An ordered monolayer of the amine C10H6F17N (R-NH2 → RNH2*, R = 1H,1H,2H,2H-perfluorodecyl) on pristine Ta(110) (2.61 molecules per nm², 1 per cell) was studied in rev-vdW-DF2, where its count of tail torsion angles in the gauche state equals 0 per cell, its average number of bonds formed with the substrate equals 1 per molecule and its distance from the adsorbed molecule's N to the surface Ta it is bonded to equals 2.34 angstrom. Within rev-vdW-DF2, an ordered monolayer of the carboxylic acid C13H26O2 (R-COOH → RCOO* + H*, R = dodecyl, H* on a surface anion) on bare tetragonal SrTiO3(001), TiO2-ended (4.95 molecules per nm², 3 per cell) is found to have a count of tail torsion angles in the gauche state of 0 per cell, an average number of bonds formed with the substrate of 1.33 per molecule and an average O–Ti bond length (molecule–surface) of 2.01 angstrom. Within rev-vdW-DF2, an ordered monolayer of the amine C4H11N (R-NH2 → RNH2*, R = butyl) on pristine ZrN(100) (3.18 molecules per nm², 1 per cell) is found to have a count of tail torsion angles in the gauche state of 0 per cell, an average number of bonds formed with the substrate of 1 per molecule and a distance from the adsorbed molecule's N to the surface Zr it is bonded to of 2.46 angstrom. An ordered monolayer of the alkyne C12H5F17 (R-C≡CH → RCC* + ½ H2, R = 1H,1H,2H,2H-perfluorodecyl) on pristine Cu(100) (2.63 molecules per nm², 1 per cell) was studied in rev-vdW-DF2, where its count of tail torsion angles in the gauche state equals 0 per cell, its average number of bonds formed with the substrate equals 6 per molecule and its average C–Cu bond length (molecule–surface) equals 2.12 angstrom. Within rev-vdW-DF2, an ordered monolayer of the carboxylic acid C12H24O2 (R-COOH → RCOO* + ½ H2, R = undecyl) on pristine Rh(111) (4.02 molecules per nm², 1 per cell) is found to have a count of tail torsion angles in the gauche state of 0 per cell, an average number of bonds formed with the substrate of 2 per molecule and an average O–Rh bond length (molecule–surface) of 2.08 angstrom. An ordered monolayer of the phosphonic acid C10H6F17O3P (R-PO(OH)2 → RPO3H* + ½ H2, R = 1H,1H,2H,2H-perfluorodecyl) on pristine Pt(111) (3 molecules per nm², 1 per cell) was studied in rev-vdW-DF2, where its count of tail torsion angles in the gauche state equals 0 per cell, its average number of bonds formed with the substrate equals 2 per molecule and its average O–Pt bond length (molecule–surface) equals 2.17 angstrom. An ordered monolayer of the alkyne C10H18 (R-C≡CH → RCC* + ½ H2, R = octyl) on pristine Ni(111) (5.5 molecules per nm², 2 per cell) was studied in rev-vdW-DF2, where its count of tail torsion angles in the gauche state equals 0 per cell, its average number of bonds formed with the substrate equals 5.5 per molecule and its average C–Ni bond length (molecule–surface) equals 1.96 angstrom. Within rev-vdW-DF2, an ordered monolayer of the sulfonic acid C12H26O3S (R-SO3H → RSO3* + ½ H2, R = dodecyl) on pristine Ag(111) (3.47 molecules per nm², 1 per cell) is found to have a count of tail torsion angles in the gauche state of 0 per cell, an average number of bonds formed with the substrate of 3 per molecule and an average O–Ag bond length (molecule–surface) of 2.37 angstrom. Within rev-vdW-DF2, an ordered monolayer of the thiol C11H24OS (R-SH → RS* + ½ H2, R = 11-hydroxyundecyl) on pristine Au(111) (4.58 molecules per nm², 1 per cell) (remark: without the metal adatoms that real thiolates bind; without the herringbone reconstruction) is found to have a count of tail torsion angles in the gauche state of 0 per cell, an average number of bonds formed with the substrate of 2 per molecule and an average S–Au bond length (molecule–surface) of 2.49 angstrom. Within rev-vdW-DF2, an ordered monolayer of the amine C10H6F17N (R-NH2 → RNH2*, R = 1H,1H,2H,2H-perfluorodecyl) on bare rutile TiO2(110) (3.49 molecules per nm², 2 per cell) (remark: sensitive to the slab's thickness) is found to have a count of tail torsion angles in the gauche state of 1 per cell, an average number of bonds formed with the substrate of 1 per molecule and an average N–Ti bond length (molecule–surface) of 2.29 angstrom. An ordered monolayer of the amine C8H19N (R-NH2 → RNH2*, R = octyl) on bare MgO(100) (4.55 molecules per nm², 2 per cell) was studied in rev-vdW-DF2, where its count of tail torsion angles in the gauche state equals 0 per cell, its average number of bonds formed with the substrate equals 1 per molecule and its average N–Mg bond length (molecule–surface) equals 2.32 angstrom. Within rev-vdW-DF2, an ordered monolayer of the phosphonic acid C11H23O3P (R-PO(OH)2 → RPO3H* + ½ H2, R = undec-10-enyl) on pristine Ir(111) (4.49 molecules per nm², 2 per cell) is found to have a count of tail torsion angles in the gauche state of 0 per cell, an average number of bonds formed with the substrate of 2 per molecule and an average O–Ir bond length (molecule–surface) of 2.19 angstrom.